An interstitial fluorine atom in Ag₂GeO₃ (silver metagermanate) in P2₁2₁2₁ was studied in the study of a defect in HSE06 (in r2SCAN's lattice), where its defect's acceptor level by HSE06, above the valence-band top equals 0.44 eV and its defect's deepest level by HSE06, from the nearer band edge equals 0.44 eV.